DFT results

[PBEsol ΔSCF on r²SCAN+rVV10 geometries] α-cristobalite SiO2(101) surface with 4.9 single silanol groups per nm², Cl atom (in C3H7ClSi; bonded to Si; accepting an H bond from O) of the adsorbed product of the step O-Si(nPr)Cl2* + H → O-Si(nPr)Cl* + HCl (earlier: Si(nPr)Cl3 binds at O-H and loses Cl as HCl), adsorption density 0.61 nm⁻² (remark: its lab check passed, but had no case like this; the product may have lower forms): Cl 2p3/2 binding energy (referenced to the vacuum level of the adsorbate-free surface, calibrated to one measured line) = 205.43 eV
[HSE06 ΔSCF on r²SCAN+rVV10 geometries] amorphous HfO2 with a surface OH density of 6.7 nm⁻², Cl atom (in Cl3Si; bonded to Si; one of 3 alike) of reacted SiCl4 (split into Cl3Si (on O) and Cl (on Hf)), adsorption density 0.84 nm⁻² (remark: its lab check passed, but had no case like this; one small patch, and a learned potential made the glass; other products may be lower): Cl 2p3/2 binding energy (referenced to the vacuum level of the adsorbate-free surface, calibrated to one measured line) = 205.12 eV
[r²SCAN ΔSCF on r²SCAN+rVV10 geometries] β-Si3N4(0001) with 6.0 NH2 and 6.0 NH per nm², Cl atom (bonded to Ta; accepting an H bond from N; one of 4 alike) of intact adsorbed TaCl5, coverage 0.67 per nm² (remark: its lab check passed, but had no case like this; a bond of the surface opens): Cl 2p3/2 binding energy (referenced to the vacuum level of the adsorbate-free surface, calibrated to one measured line) = 202.00 eV
[RPBE ΔSCF on r²SCAN+rVV10 geometries] clean TiN(100) surface, Cl atom (in Cl2HSi; bonded to Si, and to Ti of the surface; one of 2 alike) of reacted SiHCl3 (split into Cl2HSi (on Ti) and Cl (on Ti)), adsorption density 0.86 nm⁻² (remark: its lab check passed, but had no case like this; other products may be lower): Cl 2p3/2 binding energy (referenced to the Fermi level, calibrated to one measured line) = 199.75 eV
[r²SCAN ΔSCF on r²SCAN+rVV10 geometries] Si(100)-(2×1), with one NH2 and one H on each dimer, and every NH2 on the same side of the row, Cl atom (bonded to Zr; one of 4 alike) of intact adsorbed ZrCl4, coverage 0.85 per nm² (remark: its lab check passed, but had no case like this): Cl 2p3/2 binding energy (referenced to the vacuum level of the adsorbate-free surface, calibrated to one measured line) = 202.67 eV
[r²SCAN ΔSCF on r²SCAN+rVV10 geometries] clean α-Al2O3(0001) slab, Cl atom (bonded to Al of the surface) of the adsorbed product of the step MoCl5 → MoCl4* + Cl*, adsorption density 0.73 nm⁻² (remark: its lab check passed, but had no case like this; the product may have lower forms): Cl 2p3/2 binding energy (referenced to the vacuum level of the adsorbate-free surface, calibrated to one measured line) = 203.48 eV
[r²SCAN ΔSCF on r²SCAN+rVV10 geometries] pristine monoclinic ZrO2(-111), Cl atom (in ClMoO2; bonded to Mo) of the adsorbed product of the step MoO2Cl2 → MoO2Cl* + Cl*, adsorption density 0.75 nm⁻² (remark: its lab check passed, but had no case like this; the product may have lower forms): Cl 2p3/2 binding energy (referenced to the vacuum level of the adsorbate-free surface, calibrated to one measured line) = 204.67 eV
[RPBE ΔSCF on r²SCAN+rVV10 geometries] clean CoSi2(111) surface with Si–Co–Si trilayer termination, Cl atom (in Cl3Mo; bonded to Mo, and to Si of the surface; one of 3 alike) of reacted MoCl5 (split into Cl3Mo (on Co and Si), Cl (on Co and Si) and Cl (on Si)), adsorption density 0.91 nm⁻² (remark: its lab check passed, but had no case like this; other products may be lower): Cl 2p3/2 binding energy (referenced to the Fermi level, calibrated to one measured line) = 198.56 eV
[RPBE ΔSCF on r²SCAN+rVV10 geometries] clean (110) surface of tungsten, Cl atom (in AlCl; bonded to Al) of reacted AlCl3 (split into AlCl (on W) and 2 × Cl (on W)), adsorption density 0.88 nm⁻² (remark: its lab check passed, but had no case like this; other products may be lower; a charge-transfer final state, so the main line may lie higher): Cl 2p3/2 binding energy (referenced to the Fermi level, calibrated to one measured line) = 198.77 eV
[PBEsol ΔSCF on r²SCAN+rVV10 geometries] Ru(0001) surface with a 1/4 ML p(2×2) oxygen adlayer in hcp hollow sites, Cl atom (bonded to Mo, and to 2 Ru of the surface) of intact adsorbed MoCl5, adsorption density 0.99 nm⁻² (remark: its lab check passed, but had no case like this; at best metastable, as a reacted form is lower): Cl 2p3/2 binding energy (referenced to the Fermi level, calibrated to one measured line) = 198.88 eV
[PBEsol ΔSCF on r²SCAN+rVV10 geometries] clean C54-TiSi2(001), Cl atom (bonded to Ti of the surface) of reacted MoO2Cl2 (split into ClMoO2 (on Si and Ti) and Cl (on Ti)), adsorption density 0.64 nm⁻² (remark: its lab check passed, but had no case like this; the thin slab distorts; the surface is metastable, as it has a lower form; other products may be lower): Cl 2p3/2 binding energy (referenced to the Fermi level, calibrated to one measured line) = 198.13 eV
[r²SCAN ΔSCF on r²SCAN+rVV10 geometries] Mo(110) with half a monolayer of O adsorbed at three-fold hollows in a (2×1) pattern, Cl atom (bonded to Mo; one of 2 alike) of intact adsorbed MoO2Cl2, adsorption density 0.89 nm⁻² (remark: its lab check passed, but had no case like this; partly dissociated, with a bond stretched by over 18%): Cl 2p3/2 binding energy (referenced to the Fermi level, calibrated to one measured line) = 197.91 eV
[r²SCAN ΔSCF on r²SCAN+rVV10 geometries] bare NiSi(010), in the setting Pnma, whose b is the shortest axis, Cl atom (bonded to Si of the surface) of reacted PCl3 (split into Cl2P (on Ni and Si) and Cl (on Si)), coverage 0.89 per nm² (remark: its lab check passed, but had no case like this; the thin slab distorts; the surface is metastable, as it has a lower form; other products may be lower): Cl 2p3/2 binding energy (referenced to the Fermi level, calibrated to one measured line) = 198.65 eV
[r²SCAN ΔSCF on r²SCAN+rVV10 geometries] clean RuAl(110) surface, Cl atom (bonded to Al and 2 Ru of the surface) of reacted BCl3 (split into BCl2 (on Ru) and Cl (on Al and Ru)), adsorption density 1.00 nm⁻² (remark: its lab check passed, but had no case like this; other products may be lower): Cl 2p3/2 binding energy (referenced to the Fermi level, calibrated to one measured line) = 198.86 eV
[r²SCAN ΔSCF on r²SCAN+rVV10 geometries] clean NiAl(110) surface, Cl atom (in Cl3MoO; bonded to Mo, and to Al of the surface; Cl-Mo 2.52 Å, Cl-surface Al 2.44 Å) of reacted MoOCl4 (split into Cl3MoO (on Al and Ni) and Cl (on Al and Ni)), adsorption density 1.08 nm⁻² (remark: its lab check passed, but had no case like this; other products may be lower): Cl 2p3/2 binding energy (referenced to the Fermi level, calibrated to one measured line) = 198.54 eV
[r²SCAN ΔSCF on r²SCAN+rVV10 geometries] amorphous InGaZnO4 with a surface OH density of 6.9 nm⁻², Cl atom (bonded to Ti, and to In of the surface) of intact adsorbed TiCl4, adsorption density 0.86 nm⁻² (remark: its lab check passed, but had no case like this; one small patch, and a learned potential made the glass; the surface is metastable, as it has a lower form; a bond of the surface opens): Cl 2p3/2 binding energy (referenced to the vacuum level of the adsorbate-free surface, calibrated to one measured line) = 203.93 eV
[PBEsol ΔSCF on r²SCAN+rVV10 geometries] clean MgO(100) surface, Cl atom (bonded to Zr, and to Mg of the surface; one of 4 alike) of intact adsorbed ZrCl4, adsorption density 0.71 nm⁻² (remark: its lab check passed, but had no case like this; a bond of the surface opens): Cl 2p3/2 binding energy (referenced to the vacuum level of the adsorbate-free surface, calibrated to one measured line) = 203.45 eV
[r²SCAN ΔSCF on r²SCAN+rVV10 geometries] GaAs(110) with one OH on each surface Ga atom and one H on each surface As atom, Cl atom (in Cl3Hf; bonded to Hf; Cl-Hf 2.36 Å) of the adsorbed product of the step O-H* + HfCl4 → O-HfCl3* + HCl, adsorption density 0.74 nm⁻² (remark: its lab check passed, but had no case like this; the surface is metastable, as it has a lower form; the product may have lower forms): Cl 2p3/2 binding energy (referenced to the vacuum level of the adsorbate-free surface, calibrated to one measured line) = 203.10 eV
[PBEsol ΔSCF on r²SCAN+rVV10 geometries] bare Ir(111), Cl atom (in Cl3MoO; bonded to Mo, and to Ir of the surface; Cl-Mo 2.38 Å, Cl-surface Ir 2.42 Å) of reacted MoOCl4 (split into Cl3MoO (on Ir) and Cl (on Ir)), coverage 0.98 per nm² (remark: its lab check passed, but had no case like this; other products may be lower): Cl 2p3/2 binding energy (referenced to the Fermi level, calibrated to one measured line) = 198.70 eV
[RPBE ΔSCF on r²SCAN+rVV10 geometries] clean (111) surface of copper, Cl atom (bonded to 3 Cu of the surface) of reacted Al2Cl6 (split into Al2Cl5 (on Cu) and Cl (on Cu)), adsorption density 1.14 nm⁻² (remark: its lab check passed, but had no case like this; other products may be lower): Cl 2p3/2 binding energy (referenced to the Fermi level, calibrated to one measured line) = 198.29 eV
[HSE06 ΔSCF on r²SCAN+rVV10 geometries] GaN(0001) with a 3:4 ratio of adsorbed Cl to top-layer Ga, surface Cl atom (bonded to 2 Ga; 0.3 Å below the surface's top heavy atom; one of 3 alike) (remark: its lab check passed, but had no case like this; the slab has an unscreened polarization field): binding energy Eb of the chlorine 2p3/2 level with respect to the vacuum level on a scale anchored to one measured peak = 204.96 eV